Within r²SCAN, Nb₂V₃B₆ in No. 65 is found to have an interband ε2 (3 eV) of 16 and an interband ε2 (5 eV) of 11.